First-principles data

MACE-MPA-0 (machine-learned potential) predicts that trigonal Ru3Cu2Ag (No. 156) has a C44 of 55.05 GPa, a ν_VRH of 0.312, an aggregate compressional wave velocity VP of 5.140 km s⁻¹, a polycrystalline transverse sound velocity of 2.687 km s⁻¹ and a Debye temperature ΘD from the average sound velocity of 370.9 K.

DFT (PBEsol) predicts that cubic NbMn4Al (No. 216) has a C44 of 89.06 GPa, a highest spin magnetic moment among all atomic sites of 0.616 μB, a ν_VRH of 0.345, an aggregate compressional wave velocity VP of 6.641 km s⁻¹, a polycrystalline transverse sound velocity of 3.227 km s⁻¹ and a Debye temperature ΘD from the average sound velocity of 468.3 K.

r2SCAN meta-GGA predicts that cubic Mn3Fe (No. 221) has a C44 of 210.2 GPa, a ν_VRH of 0.291, an aggregate compressional wave velocity VP of 7.594 km s⁻¹, a polycrystalline transverse sound velocity of 4.120 km s⁻¹ and a Debye temperature ΘD from the average sound velocity of 628.9 K.

PET-OMAD-S (machine-learned potential) predicts that rhombohedral LaPd2In (No. 166) has a C44 of 18.76 GPa, a ν_VRH of 0.350, an aggregate compressional wave velocity VP of 3.425 km s⁻¹, a polycrystalline transverse sound velocity of 1.644 km s⁻¹ and a Debye temperature ΘD from the average sound velocity of 196.9 K.